First-principles data

## Sr2Sb2O5 (No. 12)
HSE06 results
mean distance from the Sb site to its 5 nearest neighbours: 2.312 Å

## MgSb2O6 (No. 12)
r2SCAN results
mean distance from the Sb site to its 5 nearest neighbours: 1.967 Å

## SbTe2 (No. 12)
r2SCAN results
mean distance from the Sb site to its 5 nearest neighbours: 3.038 Å

## CdSbS2Br (No. 12)
r2SCAN results
mean distance from the Sb site to its 5 nearest neighbours: 2.747 Å

## Ca2SbN3 (C2/c)
HSE06 results
mean distance from the Sb site to its 5 nearest neighbours: 2.114 Å